Within optB86b-vdW on r²SCAN geometries, interstitial Rh in Nb2N (P-31m) (remark: not checked against measurements; a lower, disordered structure isn't counted) is found to have a heat of solution of Rh from bulk rhodium of 5.13 eV.
C trapped at a vacancy in Os (P63/mmc) (C next to 5 Os, including the vacancy's formation, C taken from CH4 with release of H2) was studied in RPBE on rescaled r²SCAN geometries (remark: not checked against measurements), where its solution energy without ZPE correction equals 5.80 eV and its impurity solution energy after r2SCAN zero-point correction equals 5.26 eV.
Within r2SCAN, Fe_i in CDO (SiCOH), CH3/Si = 2/3 (q = +2 e, Fermi level in mid-gap, arithmetic mean over the global-minimum sites of the cells) (remark: not checked against measurements; the glass is a bond-switching model) is found to have an incorporation energy with respect to bulk Fe of 4.18 eV and a solution energy referenced to the isolated Fe atom of -0.45 eV.
Within optB86b-vdW on r²SCAN geometries, the Ir_N defect in TaN (tantalum(III) nitride) (P-6m2) (element-rich limits at μi = μi(pure element) or where a vacancy formation energy reaches zero, other compounds neglected) (remark: not checked against measurements) is found to have an Ir impurity formation energy in the Ta-rich limit, referenced to bulk Ir of 7.59 eV and an Ir impurity formation energy in the N-rich limit, referenced to bulk Ir of 10.26 eV.